Simulation summary

At the TASK level, TaAlCaSrO6 (I-4, No. 82) shows a calculated band gap Eg of 4.99 eV.